Simulation summary

Crystal	Space group	Method	Result
Ge3 La2 O2 Sc4	I4/mmm	DFT-PBEsol	elastic constant C33 144.3 GPa; elastic constant C44 41.95 GPa; Poisson's ratio (Hill average) 0.243; longitudinal speed of sound in a polycrystal 5.401 km/s; transverse speed of sound in a polycrystal 3.148 km/s; elastic Debye temperature 385.7 K
Cd1 S2 Te1 Zn2	P3m1	DFT-PBEsol	elastic constant C33 108.8 GPa; elastic constant C44 20.38 GPa; Poisson's ratio (Hill average) 0.327; longitudinal speed of sound in a polycrystal 4.271 km/s; transverse speed of sound in a polycrystal 2.168 km/s; elastic Debye temperature 251.2 K
N4 Nb3 Zr1	P-6m2	DFT-PBEsol	elastic constant C33 648.9 GPa; elastic constant C44 180.0 GPa; Poisson's ratio (Hill average) 0.244; longitudinal speed of sound in a polycrystal 8.411 km/s; transverse speed of sound in a polycrystal 4.894 km/s; elastic Debye temperature 732.9 K
ordered LaIr2In0.5Ga1.5	P-4m2	DFT-PBEsol	elastic constant C33 203.7 GPa; elastic constant C44 31.01 GPa; Poisson's ratio (Hill average) 0.383